DFT results

- bare Cu(111), reaction Ru(PhEt)(Et-chd) → Ru(Et-chd)* + PhEt* (Ru(PhEt)(Et-chd) = (1-ethyl-1,4-cyclohexadiene)(ethylbenzene)ruthenium) at a full inhibitor layer of 3-hexyne (bound by hexyne → C6H9* + ½ H2; 2.7 per nm²), less one molecule per cell,, 1.48 nm² cell: optB88-vdW//r2SCAN+rVV10 (remark: not checked against measurements; the inhibitors move aside, over an unknown barrier) energy of the adsorbed products relative to the separated reactants -0.50 eV
- amorphous Si3N4 with 4.3 NH2 and 4.3 NH per 100 Å² of surface, reaction N-H* + Ru(EtCp)2 → N-Ru(EtCp)* + EtCpH (Ru(EtCp)2 = bis(ethylcyclopentadienyl)ruthenium) at a full inhibitor layer of (3-aminopropyl)triethoxysilane (bound by APTES → SiC9H22NO3* + H*; 1.7 per nm²), 10 Pa gas pressure, 1.16 nm² cell: transition-state theory on HSE06-D3(BJ)//r2SCAN+rVV10 (remark: not checked against measurements; an unconfirmed saddle; its edge-sharing tetrahedra may be unusually reactive; one patch of a glass that a learned potential made; the reference layer relaxed to a lower form; the separated products may be too high; the slab has a lower form; with estimated vibrations) lg(r_net / s⁻¹) per site, competing pathways excluded, T = 150 °C -25.6, lg(r_net / s⁻¹) per site, competing pathways excluded, T = 250 °C -21.0, lg(r_net / s⁻¹) per site, competing pathways excluded, T = 350 °C -17.8
- wurtzite-type CoO(0001) surface with a bridging OH coverage of 5.7 nm⁻² (model of the native oxide of Co), tetrakis(dimethylamido)hafnium adsorbed on a full inhibitor layer of acetylacetone (enol) (bound by Hacac + OH* → C5H7O2* + H2O; 2.8 per nm²), less one molecule per cell,, 1.40 nm² supercell: HSE06-D3(BJ)//r2SCAN+rVV10 (remark: not checked against measurements; it binds more strongly between the inhibitors) energy of molecular adsorption, with negative values meaning bound -0.82 eV
- Al2O3 (amorphous, 7.2 surface F per nm²), reaction Hf(MeCp)2Me(OMe) → Hf(MeCp)2(OMe)* + Me* (Hf(MeCp)2Me(OMe) = methoxo(methyl)bis(methylcyclopentadienyl)hafnium), 2.22 nm² supercell: rev-vdW-DF2//r2SCAN+rVV10 (remark: r2SCAN+rVV10 missed its lab check on barriers; a lower path may exist; a structure isn't fully relaxed; one patch of a glass that a learned potential made; the slab has a lower form) ETS − EIS, with the adsorbed state as initial state (IS) 1.64 eV, TS energy relative to separated reactants -0.36 eV
- bare C54-TiSi2(001) surface relative to amorphous SiO2 (OH density 4.1 nm⁻²), initial uptake of (benzene)(1,3-cyclohexadiene)ruthenium with no inhibitor, precursor pressure of 10 Pa: transition-state theory on rev-vdW-DF2//r2SCAN+rVV10 (no better than guessing on published processes) (remark: this method missed its lab check on sticking probabilities; first steps on ideal surfaces, not a film's selectivity; one patch of a glass that a learned potential made; the limits are for a further step that takes 1 s or no time; the slab has a lower form; this approach missed its lab check on selectivity; uptake on SiO2 may be too low; uptake on TiSi2(001) may be too high) lower-bound log₁₀ uptake-rate ratio, TiSi2(001)/SiO2, at 150 °C 2.7, lower-bound log₁₀ uptake-rate ratio, TiSi2(001)/SiO2, at 250 °C 3.2, lower-bound log₁₀ uptake-rate ratio, TiSi2(001)/SiO2, at 350 °C 3.6, upper limit of lg(R_TiSi2(001)/R_SiO2) at T = 150 °C 6.0, upper limit of lg(R_TiSi2(001)/R_SiO2) at T = 250 °C 8.6, upper limit of lg(R_TiSi2(001)/R_SiO2) at T = 350 °C 10.3
- disordered RuO2 layer on Ru(0001), with 3.8 OH per nm² (a model of ruthenium's native oxide), bis(ethylcyclopentadienyl)ruthenium adsorbed on a full inhibitor layer of aniline (bound by aniline + OH* → C6H6N* + H2O; 3.8 per nm²), less one molecule per cell,, 1.57 nm² cell: transition-state theory on r2SCAN+rVV10 (remark: not checked against measurements; one patch of a glass that a learned potential made; with estimated vibrations) Arrhenius activation energy of molecular desorption at 250 °C 1.17 eV, log10(A_des / s⁻¹) for molecular desorption at 250 °C 18.2, log10 k_des (k_des in s⁻¹) for desorption of the intact molecule at 150 °C 4.3, log10 k_des (k_des in s⁻¹) for desorption of the intact molecule at 250 °C 7.0, log10 k_des (k_des in s⁻¹) for desorption of the intact molecule at 350 °C 8.8
- Cu2O(100) slab with 5.6 bridge-bonded OH per nm² (native Cu oxide model), reaction O-H* + MoO2(acac)2 → O-MoO2(acac)* + Hacac (MoO2(acac)2 = bis(acetylacetonato)dioxomolybdenum), 1.43 nm² supercell: HSE06-D3(BJ)//r2SCAN+rVV10 (remark: not checked against measurements) E(separated products) − E(separated reactants) -0.95 eV
- amorphous HfO2 film surface with an areal OH density of 6.7/nm², tetrakis(dimethylamido)hafnium adsorbed on a full inhibitor layer of phenylphosphonic acid (bound by PhPO3H2 + OH* → PC6H5O3* + H* + H2O; 3.3 per nm²), 10 Pa gas pressure, 1.19 nm² cell: transition-state theory on rev-vdW-DF2//r2SCAN+rVV10 (remark: not checked against measurements; one patch of a glass that a learned potential made; with estimated vibrations) common logarithm of the fraction of sites occupied by the intact molecule at equilibrium at 250 °C, disregarding reactions -8.1
- amorphous SiO2 film surface with an areal OH density of 4.1/nm², reaction O-H* + HfCl4 → O-HfCl3* + HCl at a full inhibitor layer of (dimethylamino)dimethyl(octyl)silane (bound by SiMe2(nOct)(NMe2) + H* → SiC10H23* + C2H7N; 2.8 per nm²), less one molecule per cell,, 1.45 nm² supercell: rev-vdW-DF2//r2SCAN+rVV10 (remark: not checked against measurements; an unconfirmed saddle; one patch of a glass that a learned potential made; the reference layer relaxed to a lower form; the slab has a lower form) TS energy relative to separated reactants 0.09 eV, ETS − EIS, with the adsorbed state as initial state (IS) 0.83 eV, shift of the transition-state energy by the inhibitor, inhibited less uninhibited surface, each at its best site 0.56 eV
- bare W-terminated WC(0001), reaction MoO2Cl2 → MoO2Cl* + Cl* at a full inhibitor layer of aniline (bound by aniline → C6H6N* + ½ H2; 3.4 per nm²), less one molecule per cell,, 10 Pa gas pressure, 0.88 nm² cell: transition-state theory on r2SCAN+rVV10 (remark: not checked against measurements; an upper limit; the layer has a lower form; with estimated vibrations) log10 of the fraction of impinging molecules that react at 400 °C 0.0
- W (110), bare, reaction Mo(PhEt)2 → C16H19Mo* + H* (by C-H scission; Mo(PhEt)2 = bis(ethylbenzene)molybdenum) at a full inhibitor layer of butanethiol (bound by BuSH → C4H9S* + ½ H2; 6.1 per nm²), less one molecule per cell,, 1.48 nm² supercell: rev-vdW-DF2//r2SCAN+rVV10 (remark: not checked against measurements; a structure isn't fully relaxed; the reference layer relaxed to a lower form) energy of the adsorbed products relative to the separated reactants 1.09 eV
- Mo(PhEt)2-exposed amorphous TiO2 (4.1 OH·nm⁻²) carrying O-Mo(PhEt)(PhEt·H)* from reaction with O-H*, reaction Mo(PhEt)(PhEt·H)* + H2 → MoH(PhEt)(PhEt·H)* + H* (with that H on an atom that held the fragment), 10 Pa gas pressure, 1.46 nm² cell: transition-state theory on rev-vdW-DF2//r2SCAN+rVV10 (remark: not checked against measurements; a lower path may exist; one patch of a glass that a learned potential made; the precursor's own reaction is doubtful; with estimated vibrations) log10[k(250 °C)/s⁻¹] for the adsorbed precursor state reacting -1.8
- bare Ru(10-10), reaction Ru(EtCp)2 → C14H17Ru* + H* (by C-H scission; Ru(EtCp)2 = bis(ethylcyclopentadienyl)ruthenium) at a full inhibitor layer of aniline (bound by aniline → C6H6N* + ½ H2; 3.3 per nm²), less one molecule per cell,, 0.92 nm² cell: r2SCAN+rVV10 (remark: not checked against measurements; crowded by its periodic images; r2SCAN+rVV10's magnetism here may be an artefact) ETS − EIS, with the adsorbed state as initial state (IS) 0.43 eV
- Mo (110), bare, MoCl5 adsorbed on a full inhibitor layer of octylphosphonic acid (bound by OctPO3H2 → PC8H18O3* + ½ H2; 5.9 per nm²), less one molecule per cell,, 10 Pa gas pressure, 1.54 nm² cell: transition-state theory on r2SCAN+rVV10 (remark: not checked against measurements; each molecule is taken to wait as the bound ion; the adsorbed precursor is ionized, so this holds only at about one per cell; the reference layer relaxed to a lower form; with estimated vibrations) common logarithm of the fraction of sites occupied by the intact molecule at equilibrium at 400 °C, disregarding reactions -1.8
- a-MoO3 with 4.1 OH/nm² (Mo native oxide model), reaction O-[C4H12NSi]* + HfCl4 → O-HfCl3* + [C4H12NSi]Cl at a full inhibitor layer of bis(dimethylamino)dimethylsilane (bound by SiMe2(NMe2)2 + H* → SiC4H12N* + C2H7N; 2.0 per nm²), less one molecule per cell,, 10 Pa gas pressure, 1.46 nm² cell: transition-state theory on rev-vdW-DF2//r2SCAN+rVV10 (remark: not checked against measurements; a surface atom is drawn up, over an unknown barrier; from a constrained structure, not a true saddle; one patch of a glass that a learned potential made; the reference layer relaxed to a lower form; with estimated vibrations) lg(r_net / s⁻¹) per site, competing pathways excluded, T = 150 °C -9.6, lg(r_net / s⁻¹) per site, competing pathways excluded, T = 250 °C -7.9, lg(r_net / s⁻¹) per site, competing pathways excluded, T = 350 °C -6.8
- clean TiN(100), reaction C6H5S* + H2 → PhSH + H* at a full inhibitor layer of benzenethiol (bound by PhSH → C6H5S* + ½ H2; 2.8 per nm²), 1.78 nm² supercell: RPBE//r2SCAN+rVV10 (remark: r2SCAN+rVV10 missed its lab check on layers' densities and losses; other bonds change too) E(separated products) − E(separated reactants) 0.54 eV, ΔE_des (gaseous product) -0.34 eV